Simulation summary

DFT-PBEsol predicts that F_N in Ti4N (Pm-3m) (12.5% F) has a density of states within about 0.4 eV of the Fermi level of 0.958 states/eV per atom.